anatase O2Ti, N incorporated on the O sublattice (N_O), spin magnetic moments of 1 and 0 μB in charge states +6 and +5, respectively, metastable in charge state +5 / DD-r²SCAN (remark: it has rearranged away from the named sites; one charge is never the lowest (negative U); an unsure charge correction; the host also self-traps holes; such barriers missed their lab check, and real ones can be far lower) / Marcus capture barrier (hole capture at charge +5) 0.00 eV
monoclinic O2Zr, Pt incorporated on the Zr sublattice (Pt_Zr), total spin moment of 0 μB in the 0 charge state and 1 μB in the -1 charge state / DFT-r2SCAN (remark: one charge is never the lowest (negative U); such barriers missed their lab check, and real ones can be far lower) / Marcus capture barrier (electron capture at charge 0) 0.01 eV